Computed values

At the r²SCAN level, NbMo in Cmmm shows a bulk modulus K of 225 GPa. At the PET-MAD-S 1.6 (machine-learned potential) level, AuAgCl<sub>6</sub> in R-3 shows a bulk modulus K of 21 GPa. At the PBEsol level, ordered AlSe<sub>0.5</sub>S<sub>0.5</sub> in P2/m shows a bulk modulus K of 30 GPa. According to HSEsol, CaYCuZn in F-43m has a bulk modulus K of 53 GPa. According to HSE06, Ca<sub>2</sub>Mg<sub>2</sub>PAsI<sub>2</sub> in P2/m has a bulk modulus K of 35 GPa. At the PBEsol level, HfZrNiS<sub>4</sub> in Cm shows a bulk modulus K of 80 GPa. At the PET-MAD-S 1.6 (machine-learned potential) level, Mg<sub>2</sub>Y<sub>2</sub>Au<sub>2</sub>AgZn in P-4m2 shows a bulk modulus K of 66 GPa. According to PBEsol, Ca3AlO in Pm-3m has a bulk modulus K of 55 GPa. At the PBEsol level, IrCo<sub>2</sub>Si<sub>3</sub> in P4/mmm shows a bulk modulus K of 252 GPa. At the HSE06 level, MnGaSi in I4/mmm shows a bulk modulus K of 156 GPa. At the SevenNet-0 (machine-learned potential) level, Rb2HgSe in Fm-3m shows a bulk modulus K of 17 GPa. At the PBEsol level, Mg4NiCu in I422 shows a bulk modulus K of 64 GPa. At the PET-OMAD-S (machine-learned potential) level, W2SnP in P4mm shows a bulk modulus K of 165 GPa. At the MACE-MPA-0 (machine-learned potential) level, AgScGeO4 in I-4 shows a bulk modulus K of 49 GPa. At the PET-OMat-S (machine-learned potential) level, Sc<sub>3</sub>RhZn<sub>2</sub> in P4/mmm shows a bulk modulus K of 88 GPa. In the lab, Ir (Fm-3m) shows a bulk modulus of 355 GPa (fcc, 300 K). At the PBEsol level, fcc Ir in Fm-3m shows a bulk modulus K of 391 GPa. According to PBEsol, ordered RbCd<sub>0.5</sub>Hg<sub>0.5</sub>Sb in P-6m2 has a bulk modulus K of 23 GPa. At the PET-OMAD-S (machine-learned potential) level, GeSn in Pmma shows a bulk modulus K of 49 GPa. According to PET-MAD-S 1.6 (machine-learned potential), Ga<sub>4</sub>BSb<sub>5</sub> in I-4 has a bulk modulus K of 57 GPa. At the MACE-MPA-0 (machine-learned potential) level, Ba2ScAuO6 in Fm-3m shows a bulk modulus K of 134 GPa. At the PET-OMat-S (machine-learned potential) level, ordered Hg<sub>0.2</sub>Zn<sub>0.8</sub>S<sub>0.8</sub>Se<sub>0.2</sub> in Imm2 shows a bulk modulus K of 61 GPa. At the PET-OMat-S (machine-learned potential) level, NiAg<sub>2</sub>Sn<sub>2</sub> in P-6m2 shows a bulk modulus K of 84 GPa. According to MACE-MPA-0 (machine-learned potential), ordered Ba<sub>3</sub>Mg<sub>0.5</sub>Zn<sub>0.5</sub>O<sub>4</sub> in R32 has a bulk modulus K of 67 GPa. According to HSE06, Mg<sub>2</sub>YPd<sub>2</sub> in I4/mmm has a bulk modulus K of 77 GPa. At the PET-OMat-S+D3(BJ) (machine-learned potential) level, K2Li2ZrTe4 in C222 shows a bulk modulus K of 16 GPa. At the HSE06 level, ordered Sn<sub>0.3</sub>Si<sub>0.7</sub> in I-4m2 shows a bulk modulus K of 76 GPa. At the PBEsol level, ordered AgInTe<sub>0.5</sub>Se<sub>1.5</sub> in C2 shows a bulk modulus K of 51 GPa. According to PET-OMAD-S (machine-learned potential), MgRu<sub>2</sub>Al<sub>3</sub> in P4/mmm has a bulk modulus K of 130 GPa. At the PBEsol level, WNi<sub>6</sub>Sn in P4/mmm shows a bulk modulus K of 218 GPa. At the MACE-MPA-0 (machine-learned potential) level, YPt<sub>2</sub>Ag<sub>3</sub> in Imm2 shows a bulk modulus K of 117 GPa. According to PET-OMat-S (machine-learned potential), MgScPdNi in F-43m has a bulk modulus K of 102 GPa. According to PET-OMat-S (machine-learned potential), Ti<sub>4</sub>Ni<sub>3</sub> in P6/mmm has a bulk modulus K of 139 GPa.